Simulation summary

| formula | symmetry | case | functional | near-Fermi-level density of states (DOS, window half-width ≈ 0.4 eV) [states/eV per atom] |
|---|---|---|---|---|
| MgTiCu$_{4}$ | F$\bar{4}$3m, No. 216 | neutral $\mathrm{V_{Ti}}$ center, supercell size: 24 atoms | rev-vdW-DF2 | 0.671 |
| Ta4GaC3 | P63/mmc | N substituting for C (site 1 of 2), 16.7% N | DFT (PBEsol) | 0.317 |